First-principles data

α-gallium(III) nitride, As incorporated on the N sublattice neighboring Ca incorporated on the Ga sublattice, charge +2, spin 1/2, about C1 symmetry, nucleus: Ga with 3 N at 1.90 to 1.94 Å and 1 As at 2.38 Å, 2.38 Å from the atom with the most spin by PBEsol on HSE06 geometries -> CQ(⁶⁹Ga) 29.6 MHz, net spin within the atom's Voronoi cell 0.039 electrons